[GGA-PBEsol] a single Pd adatom on Ir(111), unreacted with the surface (remark: the same calculation in r2SCAN+rVV10 missed its lab check): energy released on adsorbing a free atom from vacuum (positive if exothermic) = 3.97 eV
[HISS] oxygen interstitial (O_i) in a-InGaZnO₄ quenched at a rate of 270 K/ps, site hosting a peroxide (O–O) dimer at q = 0, O neighbours Zn at 1.94, 1.98 Å, partner O neighbours Zn at 1.93 Å and In at 2.15 Å, n-type limit with EF at the CBM, O chemical potential from ½O₂ (remark: a learned potential made the glass; not checked against measurements, and a related check on crystals missed; one site in one model; includes a lasting rearrangement of the glass): formation energy in charge state -2 = -1.45 eV
[r2SCAN+rVV10] H/3C-SiC(001)-2×1, reaction SiH2Cl2(g) + H* → SiH2Cl* + HCl(g) (exchange with a surface group; the two bonds swap partners) at a surface Si atom, 1.52 nm² slab cell: ZPE correction to the activation barrier, relative to the adsorbed state = -0.09 eV, ZPE correction to the apparent activation barrier, measured from the separated reactants = -0.07 eV, change in the pre-reaction adsorption energy on including ZPE = 0.02 eV, ZPE(separated products) − ZPE(separated reactants) = -0.06 eV
[r2SCAN+rVV10] Pd(111) with 3.8 Cl/nm² on the terrace, etch step *PdCl + *Cl → PdCl2(g) (the Pd is an adatom, and takes Cl from the terrace), lateral cell area of 1.05 nm² (remark: r2SCAN+rVV10's magnetism here may be an artefact; the saddle may be that of another motion): interatomic Pd-Cl distance in the activated complex (bond made by the reaction) = 3.80 Å, Pd–Cl separation at the saddle point (shortest of 3 bonds broken in the reaction) = 2.39 Å, length of the longest of 3 scissile Pd-Cl bonds in the transition-state geometry = 2.96 Å, minimum possible magnitude of the TS imaginary frequency = 57 cm-1
[ωB97M-V/SMD//B3LYP-D4 with 12 explicit outer waters] [Au(C₂H₇NO)(H₂O)₃]³⁺(aq) ⇌ [Au(C₂H₆NO)(H₂O)₂]²⁺(aq) + H₂O(aq) + H⁺(aq), ligand, in any protonation state: ethanolamine (remark: this method missed its lab check; the method's mean absolute error on like measurements is 1.6 log units): −log₁₀ Ka (T = 25 °C) = -5.4, standard reaction free energy ΔG° at 25 °C = -30.6 kJ mol⁻¹
[HSE] single oxygen vacancy near the interface between (100)-oriented orthorhombic HfO₂ and the amorphous SiO₂ beneath it, a-SiO₂ side, 4.6 Å from interface 2, site with 2 Si nearest neighbors (remark: one site in one model; a metastable level; not converged with the cell's size; this method missed its lab check; includes rebonding): vertical +1→+2 CTL above the VBM of o-HfO₂ = 0.48 eV, relaxation energy after the vertical transition from charge +1 to +2 = 3.17 eV, mass-weighted displacement ΔQ between charge states +2 and +1 = 11.3 amu^½ Å
[r2SCAN+rVV10] OH-covered a-SiO₂ with 4.1 OH sites per nm², reaction O-H* + O-Zr(NEt2)3* → (O)2Zr(NEt2)2* + HNEt2 (later ligand exchange; following O-H* + Zr(NEt2)4 → O-Zr(NEt2)3* + HNEt2; the grafted Zr is bonded to one O of the surface), periodic cell with a 1.45 nm² cross section (remark: may be largely strain; one patch of a glass that a learned potential made): ZPVE correction to the reaction energy to the separated products = 0.00 eV
[r2SCAN-D4/SMD//B3LYP-D4 with 12 explicit outer waters] equilibrium [Ca(H₂O)₈]²⁺ + C₂H₄O₇P₂⁴⁻ ⇌ [Ca(C₂H₄O₇P₂)(H₂O)₅]²⁻ + 3 H₂O in aqueous solution, ligand, in any protonation state: 1-hydroxyethane-1,1-diphosphonate (remark: the same calculation in ωB97M-V/SMD missed its lab check; the method's mean absolute error on like measurements is 2.9 log units): decadic logarithm of the complexation constant at 25 °C = 10.8